formula	symmetry	system	theory	remark	result
Ti₄Ru₆Bi₂SbAs	Cm	-3% biaxial strain in the (001) plane, other dimensions held	r²SCAN	-	mean distance to the nearest neighbour 2.515 Å; shortest distance from Sb to its first shell of neighbours 2.528 Å; longest distance from Sb to its first shell of neighbours 3.079 Å
InSiTe₃	-	two-dimensional (2D) nanosheet	HSE06	-	calculated smallest direct gap 1.536 eV; hole mass (harmonic mean over directions) 0.333 m_e
Na2VS2F	C2/m	+2.25% shear strain between [010] and [100]	HSE06	doubtful	calculated band gap 1.68 eV
ZrTi2SnS8	C2/m	+4.5% shear strain between [010] and [001]	LDA	-	density of states within about 0.4 eV of the Fermi level 0.228 states/eV per atom; energy relative to the unstrained cell 2.519 meV/atom; shear stress 0.882 GPa
PaRu₂In	Fm-3m	+0.8% biaxial strain in the (001) plane	PET-MAD-S 1.6 (machine-learned potential)	without LO-TO splitting	highest zone-center phonon 166 cm-1
Hg3STe2	C2	C2 order with 48% unlike pairs	PBEsol+D3(BJ)	doubtful: it relaxed to a cell whose proportions differ from the given one's by over 8%	formation energy -0.13 eV/atom
FeCo5Ge2	I4/mmm	-	WC	-	density of states within about 0.2 eV of the Fermi level 1.075 states/eV per atom; spin polarisation near the Fermi level -55.38 %; largest spin moment on one atom 2.734 μB
Cd₃Be₂Se₅	Imm2	-	PET-OMAD-S (machine-learned potential)	without LO-TO splitting	highest zone-center phonon 488 cm-1
AgCuIn₂Te₄	I-42m	-	PET-OMat-S+D3(BJ) (machine-learned potential)	-	lowest optical phonon at the zone centre (negative if imaginary) 30.03 cm⁻¹
CdHg₃Pb₂Si₂P₈	C2	-	PET-OMAD-S (machine-learned potential)	-	volume 23.6 Å³/atom
Cs₃Nb₂S₁₁	C2/c	-	HSE06	-	calculated smallest direct gap 2.425 eV
Nb₂CoAl₃	Cmmm	-	LDA	-	magnetic moment 0.09 μB/atom